Computed values

1. adsorbate-free Rh (111) facet, Si atom (bonded to O and 3 C) of intact adsorbed SiMe3(OMe), coverage 1.01 per nm²: RPBE ΔSCF on r2SCAN+rVV10 geometries (remark: its lab check passed, but had no case like this; the hole is probably overscreened in this small cell) Si 2p3/2 binding energy (referenced to the Fermi level, calibrated to one measured line) 101.05 eV